Computed values

HISS run on carbon on the oxygen site with added hydrogen near the interface of a-SiO₂ on a-InGaZnO₄, 1.7 Å into the a-InGaZnO₄ from interface 1 (remark: one site in one model; a metastable level in HSE06; includes a wider rearrangement of the stack; the same calculation in HSE06 missed its lab check) finished: trap energy ET − EV for the +2/+1 transition, with respect to the a-InGaZnO₄ valence band = 2.70 eV
TASK run on carbon on the oxygen site with added hydrogen near the interface of a-Al₂O₃ on a-InGaZnO₄, 0.1 Å into the a-InGaZnO₄ from interface 2 (remark: one site in one model; the passivant doesn't stay bonded at the defect; the defect moves or rebonds away from this site; includes a wider rearrangement of the stack; an unsure charge correction; its depth differs with its charge; the same calculation in HSE06 missed its lab check) finished: trap energy ET − EV for the +7/+3 transition, with respect to the a-InGaZnO₄ valence band = 1.43 eV